Calculated properties

clean Ta(110), ordered monolayer of the thiol C11H25NS (R-SH → RS* + ½ H2, R = 11-aminoundecyl), 5.21 molecules per nm², 2 per cell
functional: optB88-vdW on rev-vdW-DF2 geometries
remark: not checked against measurements; noisy by about 0.05 eV
surface work function prior to functionalisation: 4.99 eV

elementary step MoOBr4* + * → MoBr4* + O* on Mo5Si3(110) with Si termination
functional: optB88-vdW//rev-vdW-DF2
remark: the same calculation in rev-vdW-DF2 missed its lab check; the barrier may be far too high, as the path may not begin at the reactant's lowest pose
E_a from the adsorbed reactant: 0.74 eV
transition-state energy relative to the gas-phase reactant: -3.02 eV

O vacancy with 2 N in place of 2 O beside it near the interface of orthorhombic Hf0.5Zr0.5O2(100) on amorphous SiO2, 0.3 Å into the orthorhombic Hf0.5Zr0.5O2 from interface 1
functional: r²SCAN
remark: one site in one model; shallow levels aren't counted; the defect moves or rebonds away from this site; includes a wider rearrangement of the stack; a more oxidized form may be more stable
stable charge q for E_F at the VBM of orthorhombic Hf0.5Zr0.5O2: 6 e
favored charge state at E_F = E_C of orthorhombic Hf0.5Zr0.5O2: -2 e

amorphous Ga-Zn oxide (Ga:Zn = 1:5), O atom (neighbours Ga at 1.88 Å (which has 4 O), Ga at 1.93 Å (3 O), Zn at 2.07 Å (4 O), Zn at 2.09 Å (4 O); 3.27 Å from the defect) at an O vacancy holding one H (charge 0; as H on metal; the missing O was bonded to 1 Ga and 2 Zn; nearest metals Ga at 1.8 Å, Zn at 1.9 Å, Zn at 1.9 Å, Zn at 3.2 Å and Zn at 3.3 Å)
functional: r²SCAN
remark: not checked against measurements; a learned potential made the glass; it may ionize in a larger cell; this form is never the stable one in HSE06
¹⁷O a_iso: -101 MHz
oxygen-17 principal hyperfine parameter A of smallest magnitude: -91.0 MHz
¹⁷O hyperfine tensor eigenvalue of second-largest magnitude: -92.0 MHz
largest-magnitude principal value of the ¹⁷O hyperfine tensor: -120 MHz

monoclinic Ga2O3, Ti–Zn complex (Ti(Ga)–Zn(Ga)), charge +1, spin 1/2, on the Ga site with 4 O at a mean 1.84 Å and the Ga site with 6 O at a mean 2.00 Å, about C1 symmetry, nucleus: Ga with 6 O at 1.93 to 2.07 Å, 2.04 Å from the atom with the most spin
functional: HSE
net unpaired spin inside the atomic Voronoi polyhedron: -0.006 electrons
s-orbital spin population in the atom's PAW sphere: -0.003 electrons
PAW-sphere p spin population of the atom: -0.005 electrons

HfO2:Ba,Nb (6.25 and 12.5 cat%, respectively) in the monoclinic P21/c phase, stress-free, one quasi-random Hf26Nb4Ba2O64 cell
functional: r²SCAN
direction-averaged clamped-strain static permittivity: 20.9
ε_min^S (static, smallest principal value): 16.7
intermediate principal clamped static permittivity ε^S: 21.6
largest principal static dielectric constant at fixed strain: 24.5

amorphous In-Zn oxide (In:Zn = 1:2), Zn atom (bonded to 4 O and 1 H; to 4 O without the defect; 2.13 Å from the defect) at an O vacancy holding one H (charge +1; as H on metal; the missing O was bonded to 2 In and 2 Zn; nearest metals Zn at 2.0 Å, In at 2.1 Å, Zn at 2.1 Å, In at 2.5 Å and Zn at 2.9 Å)
functional: LAK on r2SCAN geometries
remark: such values missed their lab check; a learned potential made the glass
⁶⁷Zn C_Q: 31.7 MHz

4H-SiC (P63mc), Mg on Si's site next to interstitial F, 4H polytype, charge +1, spin 1, on the quasi-cubic site of Si, about Cs symmetry, nucleus: Mg with 1 F at 1.78 Å, 4 C at 2.03 to 2.23 Å and 3 Si at 2.55 to 2.58 Å, part of the defect, 2.12 Å from the atom with the most spin
functional: HSE
remark: the isotropic part lacks core polarization
²⁵Mg Fermi contact term a_iso: 4.31 MHz
b(²⁵Mg) = (A∥ − a)/2: 1.71 MHz

AlN(10-10) surface with every top-layer Al capped by one OH and every top-layer N capped by one H, reaction O-H* + InMe3 → O-InMe2* + CH4 (first ligand exchange), 0.93 nm² cell
functional: transition-state theory on RPBE//r2SCAN+rVV10
remark: r2SCAN+rVV10 missed its lab check on barriers
log10 of the number of barrier crossings per second per free site from the gas at 1 Torr, 100 °C: -10.9
log10 of the number of barrier crossings per second per free site from the gas at 1 Torr, 200 °C: -8.7
log10 of the number of barrier crossings per second per free site from the gas at 1 Torr, 300 °C: -7.3
log10 of the number of barrier crossings per second per free site from the gas at 1 Torr, 400 °C: -6.3

thermal ALD of ZrAl3 on Al-terminated D023-ZrAl3(110) from Zr(N(CH3)2)4, then Al(CH3)3, then H2, doses: 10 Pa for 2 s then 100 Pa for 10 s then 100 Pa for 10 s, with 5 s purges
functional: a mean-field microkinetic model on RPBE//rev-vdW-DF2 (worse than guessing on published processes)
remark: this model missed its lab check; growth from the precursor alone may be false; the model has no sink for the precursor's carbon, so any that stays limits growth; saturation is unsure, as dense layers rebuild the surface; no growth of ZrAl3, with solid ZrC favoured; that may be false, as this functional puts deposition too far uphill
net growth per cycle (GPC) of Al at 200 °C: 0.00 atoms/nm²
net growth per cycle (GPC) of Zr at 200 °C: 0.00 atoms/nm²

ZnO (zinc oxide), Al–Cu complex (Al(Zn)–Cu(Zn)), charge 0
functional: r²SCAN
remark: such values missed their lab check, which had only other elements
defect-induced change in the 2p binding energy of one zinc atom 2.6 Å from the center of the defect (initial-state model, relative to the perfect crystal): 0.10 eV
defect-induced change in the 2p binding energy of one zinc atom 2.8 Å from the center of the defect (initial-state model, relative to the perfect crystal): 0.00 eV
defect-induced change in the 2p binding energy of one zinc atom 3.5 Å from the center of the defect (initial-state model, relative to the perfect crystal): -0.12 eV
defect-induced change in the 2p binding energy of one zinc atom 4.0 Å from the center of the defect (initial-state model, relative to the perfect crystal): -0.02 eV
defect-induced change in the 2p binding energy of one zinc atom 4.1 Å from the center of the defect (initial-state model, relative to the perfect crystal): -0.09 eV
defect-induced change in the 2p binding energy of one zinc atom 4.2 Å from the center of the defect (initial-state model, relative to the perfect crystal): -0.16 eV

a-As2Se3, one NH3 molecule, at one cell's bottleneck, centred 2.27 Å from the nearest atom of the undisturbed glass, closest contact H to Se 2.64 Å
functional: transition-state theory on r2SCAN+rVV10
remark: not checked against measurements; a learned potential made the glass; may hold only below about 10^4 Pa; a lower path may be missing; uncertain by an order of magnitude or more; a real film may be far more permeable
decimal logarithm of the permeability P (mol m⁻¹ s⁻¹ Pa⁻¹) of that simulation cell in the dilute-gas limit at 25 °C: -22.4

amorphous In-Ga-Zn-O (In:Ga:Zn = 3:1:1), O atom (neighbours Ga at 1.80 Å (which has 4 O), In at 2.04 Å (5 O), In at 2.32 Å (6 O); 3.34 Å from the defect) at an O vacancy holding one H (charge -1; as H on metal; the missing O was bonded to 2 In and 2 Zn; nearest metals Zn at 1.7 Å, In at 2.2 Å, Zn at 2.3 Å, In at 2.6 Å and Zn at 3.7 Å)
functional: HSE06 ΔSCF on r2SCAN geometries
remark: not checked against measurements; a learned potential made the glass; it may ionize in a larger cell; metals trap two of the electrons, and in HSE06 such forms are almost never as stable as charge +1; without the cell's charged background, about 0.2 eV higher per unit of positive charge
O 1s core-level binding energy shift relative to the O average in the defect-free film: -0.14 eV

an extra Rh atom in amorphous Al2SiO5, charge +2, Fermi level at mid-gap, mean over cells' lowest sites
functional: HSE06 on r2SCAN geometries
remark: not checked against measurements; a learned potential made the glass
solution energy relative to an isolated Rh atom: -1.58 eV

the reaction Ru(cod)(CO)3* → Ru(cyclo[CCH2CH2CHCHCH2CH2CH])(CO)3* + H* on Ru(0001) precovered with 7.5 O per nm², 1.59 nm² cell, cod: 1,5-cyclooctadiene
functional: r2SCAN+rVV10//rev-vdW-DF2
remark: the same calculation in rev-vdW-DF2 missed its lab check on clean surfaces' barriers
transition-state energy relative to the gas-phase reactant: -2.91 eV
ΔΔE_TS (covered − clean, each vs. gas phase): 1.53 eV

bare Nb(110), ordered monolayer of the carboxylic acid C7H6O2 (R-COOH → RCOO* + ½ H2, R = phenyl), 3.72 molecules per nm², 2 per cell
functional: BEEF-vdW on rev-vdW-DF2 geometries
remark: this kind of calculation missed its lab check; such changes were mostly too negative; a carboxylate has bent over, and binds through its carbon too
work-function modification Δϕ due to the coating: -0.99 eV

clean Rh(111), C atom (in C10H10Co2O4; bonded to O and Co, and to Rh of the surface) of reacted dicobalt hexacarbonyl tert-butylacetylene (split into C10H10Co2O4 (on Rh) and 2 × CO (on Rh)), coverage 1.01 per nm²
functional: PBEsol ΔSCF on r2SCAN+rVV10 geometries
remark: not checked against measurements; other products may be lower
core-level C 1s binding-energy shift (relative to C bonded to O and Co in gaseous CCTBA, a mean over 6 such atoms, after adding the adsorbate-free surface's work function): -2.42 eV

MoO2Cl2 on F-terminated TiN(111), with a full F layer occupying the next N layer's sites, coverage 1.08 per nm², intact
functional: r2SCAN+rVV10
remark: partly dissociated, with a bond stretched by over 18%; an idealized termination; at best metastable, as a reacted form is lower in r2SCAN+rVV10; a bond of the surface opens
net Bader charge of the adsorbate: -0.64 e
ΔWF on adsorption: 1.29 eV
modulus of the adsorbate's Hirshfeld-projected spin magnetic moment: 0.93 μ_B

a (111) superlattice of rock-salt SrO and BaO, 3 and 1 cation planes in turn, stress-free, space group R-3m
functional: r2SCAN+rVV10
remark: not checked against measurements
⟨Sr–X⟩ bond length: 2.589 Å
shortest Sr–X bond (X = any bonded atom): 2.588 Å
effective coordination number of Sr: 6
maximum strontium offset with respect to its site in the ideal structure: 0.10 Å
⟨Ba–X⟩ bond length: 2.709 Å
shortest Ba–X bond (X = any bonded atom): 2.709 Å

Si0.5Ge0.5(100) with all dimers as OH–Si–Ge–H, alternating in orientation along the row, C atom (in C2H5; bonded to 2 H and C, and to Si of the surface) of reacted ZnEt2 (split into C2H5Zn (on Ge and O) and C2H5 (on Si)), coverage 0.82 per nm²
functional: r2SCAN+rVV10
remark: one random arrangement of the alloy; other products may be lower
distance from C to its nearest bonded H neighbour: 1.09 Å
longest C–H bond length: 1.10 Å
C–C bond length: 1.53 Å
C–Si bond length to the surface: 1.87 Å
height above the topmost non-hydrogen atom of the adsorbate-free surface: -0.3 Å

tetragonal SrTiO3, Ir substitutional on Ti (Ir(Ti)), net spin 3 μB at charge +2 and 2 μB at charge +1
functional: DD-r2SCAN + one-dimensional multiphonon theory with HSE06 coupling
remark: the carrier changes its orbital on the way; depends on the cell's size; may include a distortion of the host itself; from an extrapolated curve; other routes probably dominate; such values missed their lab check badly, and real capture can be far faster
direct multiphonon electron capture cross-section at 300 K, charge state +2: 8.6e-20 cm²

interstitial H near the a-HfO2/a-In2O3 interface, 0.6 Å into the amorphous In2O3 from interface 1, bonded to 1 O at charge +1, bonded to 2 Hf + 1 In at charge -1, Fermi level at the VBM of amorphous In2O3, against H2 molecules
functional: HISS
remark: one site in one model; not checked against measurements
formation energy, charge state 0: 2.53 eV
formation energy, charge state -1: 3.84 eV

Sn-substituted Hf0.5Zr0.5O2 (monoclinic, P21/c) with a Sn cation fraction of 6.25%, clamped to the polar phase's (001) plane at -2% biaxial strain, in its own lowest orientation, one quasi-random Hf15Zr15Sn2O64 cell
functional: LDA
remark: not checked against measurements
film energy relative to the polar orthorhombic phase (Pca2_1) film: -30.7 meV per formula unit

unpassivated germanium (100) in the p(2×2) tilted-dimer structure, surface Ge atom (bonded to 3 Ge, and to Si of the adsorbate; 0.4 Å below the adsorbate-free surface's top heavy atom) beside reacted SiH3Cl (split into SiH3 (on Ge) and Cl (on Ge)), coverage 0.78 per nm²
functional: r2SCAN+rVV10
remark: other products may be lower
length of the shortest germanium–germanium bond: 2.46 Å
d_max(Ge–Ge): 2.51 Å
Ge(surface)-Si(adsorbate) bond distance: 2.37 Å